Within DFT (r2SCAN), chalcopyrite BeSiAs2 is found to have a D_calc of 4.09 g/cm³, a formation energy with respect to competing phases of -116 meV/atom and a cohesion energy of 3.84 eV atom⁻¹.
Within r²SCAN+U, Ti3ScO6 (P-62m, no. 189) is found to have a D_calc of 4.26 g/cm³, a formation energy with respect to competing phases of 191 meV/atom and an electronic density of states at the Fermi level N(EF) of 0.17 per eV per atom.
Within r²SCAN+rVV10, IrRuO5 (Pmn21, no. 31) is found to have a D_calc of 7.84 g/cm³, a formation energy with respect to competing phases of 25 meV/atom, a cohesion energy of 5.03 eV atom⁻¹ and an electronic density of states at the Fermi level N(EF) of 0.30 per eV per atom.
Within DFT (r2SCAN), FeYSr3N4 (P-6c2, no. 188) is found to have a maximum atomic magnetic moment μ_max of 1.49 μB, a magnetization of 0.17 T, an abs((N_↑ − N_↓)/(N_↑ + N_↓)) at EF of 50 % and an energy of the lowest non-ferromagnetic order relative to the ferromagnetic state of 8 meV per magnetic atom.